Calculated properties

1. MgZn3O4 (Cm): DFT (r2SCAN) ΔHf -1.9 eV atom⁻¹
2. La2 O5 Ti1 (Cmcm, #63): hybrid DFT (HSE06) ΔHf -3.5 eV atom⁻¹